First-principles data

orthorhombic Sc₃GaO₆ in Cmc2₁, orthorhombic by r2SCAN shifted to the HSE06 gap → RI at 589 nm (along a) 2.03, refractive index n_b at 589 nm 2.01, real part of the refractive index for E ∥ c at 589 nm 2.06
orthorhombic MgScMoO₄ in Imma, orthorhombic by r2SCAN+U shifted to the HSE06 gap → RI at 589 nm (along a) 2.12, refractive index n_b at 589 nm 2.21, real part of the refractive index for E ∥ c at 589 nm 2.15
cubic Ti₃Ir₄Al₈ in Fm3̄m, cubic by r²SCAN → formation enthalpy -0.90 eV per atom
K2AsHF6 in P1 by r²SCAN → E_g (r2SCAN, no SOC) 5.45 eV
monoclinic Ni₇Ir₃Si₄ in C2/m, monoclinic by r²SCAN → average QTAIM atomic volume of Ni 10.4 Å3, average QTAIM atomic volume of Ir 16.8 Å3, average QTAIM atomic volume of Si 9.8 Å3
cubic ScWTcOs in F4̄3m, cubic by r²SCAN → electronic density of states at the Fermi level N(E_F) 0.18 per eV per atom
monoclinic Ni₂Pt₈Au in C2/m, monoclinic by r²SCAN → plasma frequency 3.92 eV, RMS Fermi velocity 3.27 ×10⁵ m/s, interconnect figure of merit ρλ 12.4 ×10⁻¹⁶ Ω m², minimum plasma energy ħω_p 3.78 eV, highest plasma frequency ω_p in any direction 4.05 eV, resistivity × MFP along the best axis 10.9 ×10⁻¹⁶ Ω m²
orthorhombic ScTi₅In₂ in Amm2, orthorhombic by r²SCAN → per-atom electron population of the occupied In(5p) states 2.9, centroid of the occupied In 5p PDOS (E_F = 0) -2.32 eV